Simulation summary

compound; space group; method; density [g/cm³]; energy above competing phases [meV/atom]; observed
rutile VO2; P42/mnm; r²SCAN+U; 4.67; -7; density = 4.65 g/cm³ (tetragonal, theoretical density)